Simulation summary

alpha-CaH2(1 0 0) surface, 14.8 Å thick | PBE+D3 (remark: doubtful: it includes the strain energy of another functional's geometry) | surface energy 0.77 J m-2